DFT results

Formula & Symmetry & Functional & Result \\
\hline
CeSeBr & P4/nmm & DFT-r2SCAN & net spin moment 0.33 μ_B/atom \\
L12 Pd3Sn & Pm-3m & PET-MAD-S 1.6 (machine-learned potential) & enthalpy of formation -0.50 eV/atom \\
Y2Ni2Au & Cmmm & PET-OMat-S (machine-learned potential) & enthalpy of formation -0.63 eV/atom \\
NaAgCdSe2 & P3m1 & AM05 & enthalpy of formation -0.57 eV/atom \\